r2SCAN+rVV10 gives Cr3Se2Te (Cmcm) a volume of 20.5 Å³ per atom.